Calculations on rhombohedral magnesium hexafluorotitanate in #148 with HSE06 hybrid DFT yield a calculated band gap E<sub>g</sub> of 7.05 eV.